Calculated properties

Formula, System, Method, Remark, out-of-plane internal field E_int in the film (positive if parallel to the polarization) [MV/cm]
a shorted capacitor of polar (Pca21) HfO2 (111) between Ir(111) electrodes, "6 cation planes thick, fcc Ir strained to fit the film, abrupt single-domain model, polarization counted from cubic fluorite", LDA on r2SCAN+rVV10 geometries, not checked against measurements, 0.9